With SCAN+rVV10, we obtain for the point defect Va_Si^× (site 2 of 2) in GeSiO4 [No. 47] (48-atom host supercell) a total magnetization of the cell of 3.927 μ_B and a largest local spin magnetic moment μ_spin of 0.466 μ_B.
Calculations on Zr5TaAsN5 [No. 1] (dopant pair: middle) with DFT-r2SCAN yield an a-axis length of 6.525 Å, a lattice constant b of 6.570 Å, a lattice parameter c of 8.625 Å and a shortest As···As pair distance d_min of 3.151 Å.
Calculations on Ni5Pd3B4 [No. 8] with DFT-HSE06 (remark: doubtful: it includes the strain energy of another functional's geometry) yield a formation energy referenced to the Pnnm phases of Pd2B and Ni2B of 83.78 meV/atom.
Calculations on Cr2Co2Ni3Pt [No. 69] with DFT-r2SCAN (remark: doubtful) yield a B_0 of 126 GPa.
With DFT-PBEsol, we obtain for the point defect Mg_V in calcium orthovanadate [No. 12] (sublattice concentration 1/8) a total magnetization of the cell of 3 μ_B and a largest local spin magnetic moment μ_spin of 0.671 μ_B.
Calculations on the point defect Pd_Ni (next to 4 Fe, 4 Mn and 4 Ni) in Mn2Fe3Ni3 [No. 99] (sublattice concentration 1/12) with DFT-r2SCAN (remark: doubtful) yield a ΔE_sub of -0.20 eV.
With DFT-r2SCAN, we obtain for BaCa2Sn [Cmcm] a DOS within ~0.2 eV of E_F of 0.352 states/eV per atom.
With SCAN+rVV10, we obtain for the point defect S_O (site 1 of 4) in Hf3SnO8 [No. 3] (sublattice concentration 1/16) (remark: doubtful: it includes the strain energy of another functional's geometry) a ΔE_sub of 5.18 eV.
With r2SCAN+SOC, we obtain for a VAu3(001) slab [No. 129] (13.3 Å thick) a DOS within ~0.2 eV of E_F of 0.700 states/eV per atom.
Calculations on the (010) surface of InGa2As2Sb [Cm] (6.3 Å film) with DFT-HSE06 yield a calculated E_g (direct) of 1.274 eV.
Calculations on a Co2Al3(001) slab [No. 139] (14.1 Å thick) with DFT (LDA) yield a work function φ of 3.40 eV.
With vdW-DF-cx, we obtain for an Y2Zn6Ge3(10-10) slab [No. 189] (6.5 Å thick) a work function φ of 3.45 eV.
With DFT (LDA), we obtain for CsCuSe [No. 63] a calculated max. energy gap near E_F of 1.435 eV and a calculated energy separation between the highest filled and lowest empty states of 1.435 eV.
Calculations on MoCoP [Pnma] with DFT-r2SCAN yield an a-axis length of 5.775 Å, a lattice constant b of 3.716 Å and a lattice parameter c of 6.672 Å.
Calculations on a CsVCl6(010) slab [No. 12] (13.8 Å thick) with DFT-PBEsol yield a CBM depth below vacuum of 6.18 eV.
With HISS, we obtain for a MnRh2Ga(110) slab [No. 225] (4.2 Å thick) a spin polarisation in the vicinity of the Fermi level of -19.77 % and a largest local spin magnetic moment μ_spin of 4.461 μ_B.